{"compound": "amorphous InGaZnO_x (In/Ga/Zn molar ratio 1/1/2)", "system": "O atom (bonded to 2 In and 1 Ga; 3.91 Å from the defect) at interstitial H (charge -1; as a hydroxyl; nearest metals Ga at 2.3 Å, Zn at 2.4 Å, In at 3.0 Å, Ga at 3.1 Å and In at 3.1 Å)", "method": "DFT (r2SCAN)", "remark": "not checked against measurements; a learned potential made the glass; it may ionize in a larger cell; metals trap two of the electrons, and in HSE06 such forms are almost never as stable as charge +1; without the cell's charged background, about 0.2 eV higher per unit of positive charge; with the core hole its sign may differ", "O 1s BE shift (initial state only) vs. mean O BE of the defect-free film [eV]": -0.04, "initial-state O 1s core-level shift (CLS) from the same atom's binding energy in the pristine structure [eV]": 0.08}
{"compound": "a-Al2O3 on a-SiO2", "system": "O atom (bonded to 1 H at 0.96 Å, 1 Si at 1.71 Å and 1 Al at 1.83 Å; bonded to the added H; 0.4 Å into the amorphous Al2O3 from the interface) at an O vacancy with added 2 H (charge +2; 0.4 Å into the amorphous Al2O3 from the interface) in a stack", "method": "HSE06 ΔSCF", "remark": "atoms' shifts narrowly missed their lab check; one small model of the interface; includes a wider rearrangement of the stack", "defect-induced shift in the O 1s binding energy of the same atom [eV]": 2.86}
{"compound": "the gas-phase protolysis Nb(N(CH3)2)5 + N2H4 → Nb(N(CH3)2)4(NH2NH) + HN(CH3)2", "method": "transition-state theory with Eckart tunneling on r2SCAN-D4//ωB97X-D3(BJ)", "remark": "the same calculation in ωB97M-V missed its lab check on rates", "log10 of the high-pressure-limit rate constant (cm³ molecule⁻¹ s⁻¹) at 100 °C": -19.2, "log10 of the high-pressure-limit rate constant (cm³ molecule⁻¹ s⁻¹) at 200 °C": -18.6, "log10 of the high-pressure-limit rate constant (cm³ molecule⁻¹ s⁻¹) at 300 °C": -18.0, "log10 of the high-pressure-limit rate constant (cm³ molecule⁻¹ s⁻¹) at 400 °C": -17.6}
{"compound": "Si(100) 2×1 with both atoms of every dimer bearing one Cl", "system": "etch step (*Si)2SiCl2 + Br(g) → (*Si)SiBrCl2 + *Si• (Br• breaking the Si-Si back bond; once the site has reacted with 1 Cl2), lateral cell area of 1.18 nm²", "method": "transition-state theory on r2SCAN+rVV10", "remark": "this method missed its lab check on barriers; includes the strain of a crowded layer; semilocal DFT tends to lower or remove radicals' barriers; the path was followed in a higher electronic state", "log10 of the rate constant (s⁻¹) from the adsorbed state at 25 °C": 10.7, "log10 of the rate constant (s⁻¹) from the adsorbed state at 250 °C": 11.3, "log10 of the rate constant (s⁻¹) from the adsorbed state at 600 °C": 11.6}
{"compound": "aqueous-phase [Au(C2H3N3)2]+", "system": "linear, singlet, ligand bound by 2 ring N, protonated at ring N ×2; ligand, in any protonation state: 1,2,4-triazole", "method": "B3LYP-D4/C-PCM with no outer waters", "highest vibrational wavenumber in the harmonic approximation [cm⁻¹]": 3576}
{"compound": "2H-MoTe2", "space_group": "P63/mmc", "system": "interstitial Ar", "method": "hybrid DFT (HSE06)", "remark": "this charge state isn't settled", "shortest Ar–Te bond length, q = 0 [Å]": 2.96}
{"compound": "step from cyclo[C(CHCH)CH(O)CHCHCH]* and O* (initial state) to cyclo[C(CHC)CH(O)CHCHCH]* and OH* (final state) on the Rh(100) facet", "method": "harmonic transition-state theory on r2SCAN+rVV10//rev-vdW-DF2", "remark": "the same calculation in rev-vdW-DF2 missed its lab check on barriers", "log10 of the forward reaction rate per site in s⁻¹ at unit coverages and 200 °C": 4.2, "log10 of the forward reaction rate per site in s⁻¹ at unit coverages and 300 °C": 5.7, "log10 of the forward reaction rate per site in s⁻¹ at unit coverages and 400 °C": 6.7, "300 °C reverse rate constant per site at unit coverages, log10(k/s⁻¹)": 4.9}
{"compound": "HfZrO4", "space_group": "Pc", "system": "C on O's site, on the O site with 1 Hf + 2 Zr neighbours at a mean 2.11 Å, net spin 0 μB at charge 0 and 1 μB at charge -1, in a metastable form at charge -1", "method": "DD-r2SCAN", "remark": "one charge is never the lowest (negative U); a lower electronic state was found; the host also self-traps holes; such values missed their lab check", "vertical emission energy for radiative capture of a hole by the defect in charge state -1 [eV]": 1.93}
{"compound": "tetragonal CuAl2", "space_group": "I4/mcm", "system": "Ru_Cu-N_i pair, θ phase, 96-atom host supercell", "method": "RPBE on rescaled r2SCAN geometries", "remark": "not checked against measurements; only an order of magnitude, with no vibrational entropy", "log₁₀ K_pair at 100 °C (dilute-limit equilibrium ratio of pair concentration to the product of isolated-solute concentrations, all per host atom)": 2.7, "log₁₀ K_pair at 400 °C (dilute-limit equilibrium ratio of pair concentration to the product of isolated-solute concentrations, all per host atom)": 2.2}
{"compound": "the reaction HI* → H* + I* on Ir(111) precovered with 2.5 Me-amd per nm²", "system": "1.61 nm² cell, Me-amd: N,N'-dimethylacetamidinate", "method": "optB88-vdW//rev-vdW-DF2", "remark": "the same calculation in rev-vdW-DF2 missed its lab check on clean surfaces' barriers; any barrier to entering the layer is left out; the saddle is mainly another motion than the bond's breaking", "apparent activation energy relative to the gas-phase reactant [eV]": -0.48}
{"compound": "deprotonation of [Cr(C2HO4)(H2O)4]²⁺ in water to give [Cr(C2O4)(H2O)4]⁺ and H⁺", "system": "ligand, in any protonation state: oxalate", "method": "ωB97M-V/SMD//B3LYP-D4 with no outer waters and a literature proton hydration energy", "remark": "this method missed its lab check; the method's mean absolute error on like measurements is 4.1 log units", "acid dissociation constant (pKa) at 25 °C": -11.0, "Δ_rG° at 25 °C [kJ/mol]": -62.7}
{"compound": "gallium-doped Hf0.25Zr0.75O2 in the polar Pca2_1 phase, Ga on 12.5% of cation sites with compensating V_O on 3.12% of O sites", "system": "0 GPa, Zr21Hf7Ga4O62 quasirandom supercell, single configuration", "method": "r2SCAN+rVV10", "remark": "the polar phase is strongly distorted", "V/N_cation [Å^3]": 33.50, "mean polar shift of the anions from ideal fluorite positions [Å]": 0.189}